DFT results

[HSE06 ΔSCF on r2SCAN geometries] a-In–Ga–Zn–O with cation ratio In:Ga:Zn = 5:1:3, In atom (with a share of the trapped electrons; neighbours O at 2.18, 2.19, 2.28, 2.31 and 2.52 Å; nearest metal In at 2.91 Å; 1.89 Å from the defect) at an O vacancy with one H 2.5 Å away (charge -1; as H on metal; the missing O was bonded to 2 In, 1 Ga and 1 Zn; the metals nearest to the vacant site are In at 1.8 Å, In at 1.9 Å, In at 2.7 Å, In at 3.3 Å and Ga at 3.6 Å) (remark: not checked against measurements; a learned potential made the glass; it may ionize in a larger cell; metals trap two of the electrons, and in HSE06 such forms are almost never as stable as charge +1; without the cell's charged background, about 0.2 eV higher per unit of positive charge): In 3d BE shift vs. mean In BE of the defect-free film = -0.44 eV
[r2SCAN ΔSCF] a-In–Ga–Zn–O with cation ratio In:Ga:Zn = 3:1:1, In atom (with a share of the trapped electrons; neighbours O at 2.15, 2.15, 2.21, 2.26 and 2.29 Å; nearest metal Ga at 3.02 Å; 2.08 Å from the defect) at an O vacancy (charge 0; the missing O was bonded to 4 In; nearest metals In at 1.8 Å, In at 2.1 Å, In at 2.4 Å, In at 2.6 Å and In at 3.8 Å) (remark: not checked against measurements; a learned potential made the glass): In 3d BE shift vs. mean In BE of the defect-free film = -0.08 eV
[HSE06 ΔSCF] amorphous Al2O3 on amorphous InGaZnO4, In atom (bonded to 4 O at 2.08 to 2.29 Å and 1 In at 3.00 Å; 2.0 Å from the defect's centre; 6.0 Å into the amorphous InGaZnO4 from the other interface) at an O vacancy (charge 0; 6.4 Å into the amorphous InGaZnO4 from the interface) in a stack (remark: atoms' shifts narrowly missed their lab check; one small model of the interface): core-level shift (CLS) of In 3d from its mean binding energy inside the pristine (defect-free) amorphous InGaZnO₄ = -0.40 eV
[r2SCAN ΔSCF] a-InGaO (In:Ga = 1:2), In atom (with a share of the trapped electrons; neighbours O at 2.11, 2.13, 2.15, 2.56 and 2.64 Å; nearest metal Ga at 2.71 Å; 1.66 Å from the defect) at an O vacancy (charge 0; the missing O was bonded to 1 In and 2 Ga; nearest metals Ga at 1.6 Å, In at 1.7 Å, Ga at 1.9 Å, Ga at 3.0 Å and Ga at 3.4 Å) (remark: not checked against measurements; a learned potential made the glass): In 3d BE shift vs. mean In BE of the defect-free film = -0.02 eV